Calculated properties

1. bare W(110), reaction HfI4 → HfI4* (between the inhibitors) at a full inhibitor layer of bis(dimethylamino)dimethylsilane (bound by SiMe2(NMe2)2 → SiC4H12N* + C2H6N*; 1.3 per nm²), 1.48 nm² cell, gas at 10 Pa: transition-state theory on optB88-vdW//r2SCAN+rVV10 (remark: not checked against measurements; from a constrained structure, not a true saddle; the inhibitors move aside, over an unknown barrier; the top may be a constrained point on the way into the layer; with estimated vibrations) log10 of the rate constant of the reaction from the adsorbed state in s⁻¹ (250 °C) -1.8
2. amorphous SiO2 with a methylated surface, used as a model of SiOCH, having 2.8 Si-CH3 and 1.4 OH per square nanometer, reaction Si(NCO)4 → SiC4N4O4(CH3)* (in which the surface's Si-C bond parts, with what it took from the surface in brackets), 1.45 nm² supercell: r2SCAN+rVV10 (remark: not checked against measurements; one patch of a glass that a learned potential made; the slab may have a lower form) reaction energy (from the separated reactants to the adsorbed products) -1.20 eV
3. TiN(111), with a full layer of O in the places of the next N, and H on one O in three, reaction O-H* + HfCl4 → O-HfCl3* + HCl at a full inhibitor layer of 3-hexyne (bound by hexyne + H* → C6H11*; 3.1 per nm²), less one molecule per cell,, 1.62 nm² cell: r2SCAN+rVV10 reacting H-Cl distance at the transition state 1.36 Å, reacting Hf-O distance at the transition state 2.23 Å, reacting O-H distance at the transition state 1.62 Å, reacting Hf-Cl distance at the transition state 2.76 Å
4. bare Ru(0001), reaction Ru(tmm)(CO)3 → Ru(tmm)(CO)2* + CO* (Ru(tmm)(CO)3 = tricarbonyl(trimethylenemethane)ruthenium) at a full inhibitor layer of benzoic acid (bound by PhCOOH → C7H5O2* + ½ H2; 1.9 per nm²), less one molecule per cell,, 1.57 nm² cell: r2SCAN+rVV10 (remark: not checked against measurements) reaction energy (from the separated reactants to the adsorbed products) -4.11 eV